Simulation summary

1. Ni5CuSn6 in P-3m1: SevenNet-l3i5 (machine-learned potential) bulk modulus B_0 108 GPa
2. orthorhombic TaW2Mo in Pmmm, orthorhombic: PET-MAD-S 1.6 (machine-learned potential) bulk modulus B_0 203 GPa
3. rhombohedral Zn7SeTe6 in R-3m, rhombohedral: PET-OMAD-S (machine-learned potential) bulk modulus B_0 63 GPa
4. NaLaBiI in P4/mmm: LDA bulk modulus B_0 38 GPa
5. Cs2Cd2Br3F3 in R-3m: SevenNet-0 (machine-learned potential) bulk modulus B_0 35 GPa
6. rhombohedral TlAlPAs in R3m, rhombohedral: PBEsol bulk modulus B_0 63 GPa
7. MgPb3 in Pm-3m: optB88-vdW bulk modulus B_0 40 GPa
8. half-Heusler CdCuSb: PET-OMat-S (machine-learned potential) bulk modulus B_0 70 GPa
9. Pb3SSe2 in P-3m1: LDA bulk modulus B_0 61 GPa
10. cubic PtPdSi in F-43m, cubic: PBEsol bulk modulus B_0 207 GPa
11. WNi2Al in Fm-3m: PBE bulk modulus B_0 212 GPa
12. CdHgSeTe in P3m1: MACE-MPA-0 (machine-learned potential) bulk modulus B_0 36 GPa